Simulation summary

We ran r²SCAN on MgTeO4 (Cmmm, No. 65) and found that its electrons per atom (filled shells, Te 5s) is 0.7, its band centre from the valence band top (filled shells, Te 5s) is -10.01 eV, its electrons per atom (filled shells, Te 5p) is 1.3, its band centre from the valence band top (filled shells, Te 5p) is -5.84 eV, its electrons per atom (filled shells, O 2p) is 5.1 and its band centre from the valence band top (filled shells, O 2p) is -2.77 eV. When Rb2SHI (P21/m, No. 11) is calculated with r2SCAN+rVV10, the electrons per atom (filled shells, I 5p) is 5.7 and the band centre from the valence band top (filled shells, I 5p) is -0.95 eV. We ran r2SCAN+rVV10 on La2Ge2Se (R-3m) and found that its electrons per atom (filled shells, La 5d) is 2.1, its electrons per atom (filled shells, La 4f) is 0.2, its band centre from the Fermi level (filled shells, La 4f) is -2.00 eV, its electrons per atom (filled shells, Ge 4s) is 1.3, its band centre from the Fermi level (filled shells, Ge 4s) is -8.85 eV and its electrons per atom (filled shells, Ge 4p) is 2.7. When intermetallic TaCo (Pnma, No. 62) is calculated with r²SCAN, the electrons per atom (filled shells, Ta 5d) is 4.1, the band centre from the Fermi level (filled shells, Ta 5d) is -2.77 eV, the electrons per atom (filled shells, Co 3d) is 7.8 and the band centre from the Fermi level (filled shells, Co 3d) is -2.41 eV.